1. CuCa2O3 (space group Immm), (100)-plane biaxial strain: +1%: CHGNet 0.3.0 (machine-learned potential) ΔE vs. the undeformed cell 2.041 meV/atom, ⟨σ∥⟩ (tension positive) 2.496 GPa
2. CdCu2GeTe4 (space group I-42m), uniaxial strain ε = -1.6% along [001]: DFT-r2SCAN ΔE vs. the undeformed cell 0.851 meV/atom, σ (uniaxial, tension positive) -0.585 GPa
3. Mg2GeO4 (space group Imma), uniaxial strain ε = +2% along [001]: GAM ΔE vs. the undeformed cell 1.803 meV/atom, σ (uniaxial, tension positive) 3.011 GPa
4. AlBN2 (space group Cm), +1.5% (001) biaxial strain, out-of-plane dimension fixed: DFT (LDA) ΔE vs. the undeformed cell 6.754 meV/atom, ⟨σ∥⟩ (tension positive) 8.114 GPa
5. MgCu2HfTe4 (space group I-42m), -3% biaxial strain in the (001) plane, other dimensions held: DFT-r2SCAN ΔE vs. the undeformed cell 18.90 meV/atom, ⟨σ∥⟩ (tension positive) -3.611 GPa
6. ZrTe (space group P4/nmm), (001)-plane biaxial strain: -1.2%: HSE06+D3(BJ) ΔE vs. the undeformed cell 5.165 meV/atom, ⟨σ∥⟩ (tension positive) -2.952 GPa
7. ZrHfS2Te2 (space group Cm), (100)-plane biaxial strain: +2%: r2SCAN+D3(BJ) ΔE vs. the undeformed cell 7.380 meV/atom, ⟨σ∥⟩ (tension positive) 2.181 GPa
8. 2H-SnS2 (space group P-3m1), [11-20] axis strained by +1.6%, remaining dimensions unchanged: PET-OMat-S+D3(BJ) (machine-learned potential) ΔE vs. the undeformed cell 2.217 meV/atom, σ (uniaxial, tension positive) 1.877 GPa
9. PbO2 (space group C2/m), [010] axis strained by +3%, remaining dimensions unchanged: DFT-HSE06 ΔE vs. the undeformed cell 10.42 meV/atom, σ (uniaxial, tension positive) 7.206 GPa
10. Ti2VMoN2 (space group Imm2), -3% uniaxial strain along [001]: MACE-MPA-0 (machine-learned potential) ΔE vs. the undeformed cell 3.555 meV/atom, σ (uniaxial, tension positive) -3.005 GPa
11. wurtzite CdSe (space group P63mc), +1.12% shear strain between [1-100] and [0001]: DFT (LDA) ΔE vs. the undeformed cell 0.120 meV/atom, τ_shear 0.129 GPa
12. SnHgYb (space group P63mc), (0001)-plane biaxial strain: -2%: r2SCAN+SOC ΔE vs. the undeformed cell 7.953 meV/atom, ⟨σ∥⟩ (tension positive) -2.707 GPa
13. rutile SnO2 (space group P42/mnm), (100)-plane biaxial strain: +0.75%: DFT-r2SCAN ΔE vs. the undeformed cell 1.110 meV/atom, ⟨σ∥⟩ (tension positive) 2.144 GPa
14. Al2GaN3 (space group I4/mmm), (001)-plane biaxial strain: -0.8%: DFT (LDA) ΔE vs. the undeformed cell 1.682 meV/atom, ⟨σ∥⟩ (tension positive) -4.056 GPa
15. ThNBr (space group P4/nmm), (001)-plane biaxial strain: -0.5%: DFT-PBEsol (remark: doubtful: it relaxed to a cell whose proportions differ from the given one's by over 8%) ΔE vs. the undeformed cell 0.478 meV/atom, ⟨σ∥⟩ (tension positive) -0.781 GPa
16. chalcopyrite InCuTe2, uniaxial strain ε = -3% along [100]: DFT-PBEsol ΔE vs. the undeformed cell 2.846 meV/atom, σ (uniaxial, tension positive) -0.986 GPa
17. RbHS (space group P21/m), (010)-plane biaxial strain: -1.5%: DFT (LDA) ΔE vs. the undeformed cell 0.925 meV/atom, ⟨σ∥⟩ (tension positive) -0.415 GPa
18. Si2N2O (space group Cmc21), (001)-plane biaxial strain: +3%: DFT-r2SCAN ΔE vs. the undeformed cell 24.83 meV/atom, ⟨σ∥⟩ (tension positive) 11.51 GPa
19. AlBP2 (space group Pmn21), uniaxial strain ε = +2.4% along [001]: DFT-r2SCAN ΔE vs. the undeformed cell 6.093 meV/atom, σ (uniaxial, tension positive) 5.193 GPa
20. Al2Co3Ge2 (space group Immm), (100)-plane biaxial strain: -0.5%: CHGNet 0.3.0 (machine-learned potential) ΔE vs. the undeformed cell 0.371 meV/atom, ⟨σ∥⟩ (tension positive) -0.950 GPa
21. Al2GeTe (space group I-42d), +1.5% shear, axes [100] and [001]: DFT-PBEsol ΔE vs. the undeformed cell 0.681 meV/atom, τ_shear 0.547 GPa
22. WTa2SiC4 (space group P3m1), (0001)-plane biaxial strain: -0.8%: MACE-MPA-0 (machine-learned potential) ΔE vs. the undeformed cell 1.136 meV/atom, ⟨σ∥⟩ (tension positive) -1.813 GPa
23. 3R-AlCuO2, (10-10)-plane biaxial strain: +1.5%: DFT-r2SCAN ΔE vs. the undeformed cell 6.486 meV/atom, ⟨σ∥⟩ (tension positive) 7.096 GPa
24. Al2InScN4 (space group C2/m), (100)-plane biaxial strain: -0.8%: DFT-PBEsol ΔE vs. the undeformed cell 2.291 meV/atom, ⟨σ∥⟩ (tension positive) -4.378 GPa